Computed values

Ta in place of one Ti atom in the top plane of the Si/Ti-terminated C54-TiSi2(131) surface, axes a < b < c by BEEF-vdW on rescaled rev-vdW-DF2 geometries (remark: the same calculation in rev-vdW-DF2 missed its lab check on pure metals) -> substitution energy (Ta taken from solid Ta, Ti returned to solid Ti) 0.84 eV, segregation energy (from the like site 4.6 Å deep, negative if this site is favored) 0.67 eV
single H-for-Si substitution 0.6 Å beneath the terminating Ni layer of δ-Ni2Si(100), axes b < a < c, H sits at the side of the vacancy, whose formation is included by RPBE on rescaled rev-vdW-DF2 geometries (remark: the same calculation in rev-vdW-DF2 missed its lab check on pure metals; the clean slab may be magnetic) -> substitution energy (H taken from gaseous ½ H2, Si returned to solid Si) 2.15 eV
single niobium solute atom on a substitutional site 2.5 Å below the (110) surface of copper by rev-vdW-DF2 (remark: this method missed its lab check on pure metals) -> substitution energy (Nb taken from solid Nb, Cu returned to solid Cu) 1.02 eV, segregation energy (from the like site 3.7 Å deep, negative if this site is favored) -0.16 eV
substitutional In at the Ti site 1.1 Å below the Si/Ti-terminated Ti5Si3(0001) surface by BEEF-vdW on rescaled rev-vdW-DF2 geometries (remark: the same calculation in rev-vdW-DF2 missed its lab check on pure metals) -> substitution energy (In taken from gaseous InH3 minus 3/2 H2, Ti returned to solid Ti) 0.23 eV, segregation energy (from the like site 3.8 Å deep, negative if this site is favored) -0.48 eV
single palladium solute atom on a substitutional site 4.6 Å below the (10-10) surface of ruthenium by BEEF-vdW on rescaled rev-vdW-DF2 geometries (remark: the same calculation in rev-vdW-DF2 missed its lab check on pure metals) -> substitution energy (Pd taken from solid Pd, Ru returned to solid Ru) 0.52 eV
F-substituted NiAl(100) (Al-terminated, one Al → F, site depth 5.7 Å), F displaced from the lattice site after relaxation by rev-vdW-DF2 (remark: this method missed its lab check on pure metals; the clean slab may be magnetic) -> substitution energy (F taken from gaseous HF minus ½ H2, Al returned to solid Al) 3.54 eV
substitutional Ir atom in the top layer of Pt(111) by r2SCAN+rVV10 on rescaled rev-vdW-DF2 geometries (remark: the same calculation in rev-vdW-DF2 missed its lab check on pure metals) -> substitution energy (Ir taken from solid Ir, Pt returned to solid Pt) 0.67 eV, segregation energy (from the like site 4.6 Å deep, negative if this site is favored) 0.44 eV
substitutional Ir at the Si site 1.6 Å below the Ni/Si-terminated NiSi(010) surface, crystal axes b, a, c in order of increasing length by r2SCAN+rVV10 on rescaled rev-vdW-DF2 geometries (remark: the same calculation in rev-vdW-DF2 missed its lab check on pure metals; a host atom moved far off its site; metastable, as a structure with a displaced host atom lies lower) -> substitution energy (Ir taken from solid Ir, Si returned to solid Si) 0.86 eV, segregation energy (from the like site 5.0 Å deep, negative if this site is favored) -1.61 eV